Simulation summary

| Compound | Symmetry | System | Theory | Theoretical electronic band gap [eV] |
|---|---|---|---|---|
| mercury zinc antimonide (Hg2ZnSb2) | P3m1, trigonal | -0.5% biaxial strain in the (0001) plane | PBEsol+D3(BJ) | 0.00 |
| Mg-La-Mn compound MgLa3Mn | Pm-3m, cubic | - | r²SCAN-L | 0.00 |